When a carbon atom occupying an oxygen lattice site (C_O) in BaTi2O5 [Pnma, orthorhombic] (site 4c at 0.33 0.25 0.07, in the growth that favours it most) is calculated with r²SCAN with HSE06 band edges (remark: further charges may be stable), the E_f(q = +4, E_F = E_VBM) is -6.91 eV, the E_f(q = +3, E_F = E_VBM) is -4.62 eV and the E_f(q = +2, E_F = E_VBM) is -2.01 eV.

When ZrFePd6 [P4/mmm, tetragonal] is calculated with r²SCAN with spin–orbit coupling, the Zr orbital moment for magnetization along the c axis is -0.001 μ_B, the Fe orbital moment for magnetization along the c axis is 0.064 μ_B, the Zr orbital moment for magnetization along the a axis is 0.003 μ_B and the Fe orbital moment for magnetization along the a axis is 0.061 μ_B.

We ran r²SCAN+rVV10 on monolayer SnSe2 on Pb(111) and found that its sheet-induced vacuum level shift is 1.275 eV.

When an oxygen atom occupying a fluorine lattice site (O_F) in BaCuSeF [P4/nmm, tetragonal] (in the growth that favours it most) is calculated with r²SCAN with HSE06 band edges, the E_f(q = 0, E_F = E_VBM) is 0.66 eV and the E_f(q = -1, E_F = E_VBM) is 0.76 eV.

When the 193Ir Mössbauer spectrum of Zr3Rh2IrAl3 [P-62m, hexagonal] is calculated with r²SCAN, the quadrupole splitting ΔE_Q of Ir is 3.24 mm/s, the electric field gradient V_zz at Ir is 21.0 ×10²¹ V/m² and the EFG asymmetry (Ir) is 0.00.

We ran r²SCAN with spin–orbit coupling on ScMn3C [Pm-3m] and found that its magnetic anisotropy energy (MAE) is -0.097 meV per magnetic atom.

When a cobalt atom occupying a barium lattice site (Co_Ba) in NaCl-type BaO (in the growth that favours it most) is calculated with r²SCAN with HSE06 band edges (remark: further charges may be stable), the E_f(q = +3, E_F = E_VBM) is -0.87 eV and the E_f(q = +1, E_F = E_VBM) is 0.04 eV.

We ran r²SCAN on WCrCoIr [Pmmm, orthorhombic] and found that its magnitude of C_Q(Ir) is 109 MHz and its highest-frequency Ir NQR line is 59.6 MHz.

We ran r²SCAN+rVV10 shifted to the HSE06 gap on ordered RbI0.5Br1.5 [P42/nmc, tetragonal] and found that its index of refraction at 589 nm for light polarized perpendicular to the c-axis is 1.65 and its refractive index along the c axis at 589 nm is 5.67.

When the 197Au Mössbauer spectrum of CaLaNiAu [Amm2, orthorhombic] is calculated with r²SCAN, the quadrupole splitting ΔE_Q of Au is 1.40 mm/s, the electric field gradient V_zz at Au is 12.4 ×10²¹ V/m² and the EFG asymmetry (Au) is 0.62.

We ran r²SCAN on TaPt9Al2 [P4/mmm, tetragonal] and found that its electric field gradient V_zz at Ta is 0.43 ×10²¹ V/m², its magnitude of C_Q(Ta) is 33.0 MHz and its highest-frequency Ta NQR line is 7.08 MHz.

We ran r²SCAN on a random substitutional alloy of Sn0.5Ir0.5O2 [P42/mnm, tetragonal] and found that its mean absolute spin magnetic moment within Ir atomic spheres is 0.25 μ_B.

We ran r²SCAN with spin–orbit coupling on HgIr2O6 [C2/m, monoclinic] and found that its magnetocrystalline anisotropy K is 5.72 MJ/m³ and its magnetic anisotropy energy (MAE) is 2.0 meV per magnetic atom.

We ran r²SCAN+rVV10 on K3NpSb3Se8 [R-3m, rhombohedral] and found that its average net Bader charge per K atom is 0.80 e, its average net Bader charge per Np atom is 1.87 e, its average net Bader charge per Sb atom is 1.09 e and its average net Bader charge per Se atom is -0.94 e.

When electron carriers in 10H-SiC [P3m1, trigonal] is calculated with r²SCAN with spin–orbit coupling, the highest power factor normalised by the relaxation time at 600 K is 26 ×10¹⁰ W/(m K² s) and the highest power factor normalised by the relaxation time at 900 K is 43 ×10¹⁰ W/(m K² s).

We ran r²SCAN+rVV10 and r²SCAN on MgCdSn2P4 [I-4, tetragonal] and found that its polaron effective mass m_p* (holes) is 0.55 m₀.

When Ba3ScIr2O9 [P-3m1, trigonal] is calculated with HSE06, the computed smallest direct gap is 0.49 eV.

We ran r²SCAN on amorphous Al2O3 on monolayer MoS2 (remark: a learned potential made the glass; this method failed its lab check) and found that its density of the dielectric is 3.015 g/cc and its ε_∞ of the gate dielectric is 2.713.

We ran r²SCAN on Mg2AuBi [P4/mmm, tetragonal] and found that its magnitude of C_Q(Au) is 150 MHz and its highest-frequency Au NQR line is 74.9 MHz.

When Rb3Na3MnBr8 [R-3m] is calculated with r²SCAN with spin–orbit coupling, the Mn orbital moment for magnetization along the c axis is 0.012 μ_B and the Mn orbital moment for magnetization along the a axis is 0.012 μ_B.

When MgIn2GeN4 [I-42m, tetragonal] is calculated with r²SCAN (remark: signs depend on the cell's orientation), the second harmonic generation (SHG) coefficient d14 is -0.82 pm/V.

We ran r²SCAN on Hf3Rh2IrGa3 [P-62m, hexagonal] and found that its electric field gradient V_zz at Hf is -7.29 ×10²¹ V/m², its EFG asymmetry (Hf) is 0.17, its magnitude of C_Q(Hf) is 594 MHz and its highest-frequency Hf NQR line is 127 MHz.

When Ba6AgBi2I3 [C2/m, monoclinic] is calculated with r²SCAN+rVV10, the V/N is 44.5 Å³ per atom.

We ran r²SCAN on ordered LaSn0.25Si0.75 [Cm, monoclinic] and found that its energy above hull (E_hull) is 29 meV per atom, its E_coh is 4.93 eV atom⁻¹, its density of states at the Fermi level is 0.61 per eV per atom, its bare Sommerfeld coefficient is 2.90 mJ/(mol K²) and its formation enthalpy with spin-orbit coupling is -0.810 eV atom⁻¹.